Calculated properties

compound; case; theory; remark; result
LiNbO3-type LiTaO3; Ti_{i} defect; G0W0 from r2SCAN + r2SCAN relaxation energies; "a lower state may be missing; the guest may have taken a host atom's site; less sure for a partly filled d or f shell; a charge may not be stable; the host's gap is unsure; not converged with the cell's size; not checked against measurements"; "transition level ε(+2/+3) measured from the VBM 4.74 eV; transition level ε(+1/+2) measured from the VBM 5.05 eV"
sapphire (Al2O3); Si_{O} defect; HSE06; the host's gap may be too narrow; "transition level ε(+3/+4) measured from the VBM 4.35 eV; transition level ε(+3/+4) measured down from the CBM 3.76 eV; transition level ε(−1/0) measured from the VBM 5.64 eV; transition level ε(−1/0) measured down from the CBM 2.47 eV; transition level ε(−2/−1) measured from the VBM 6.51 eV; transition level ε(−2/−1) measured down from the CBM 1.60 eV"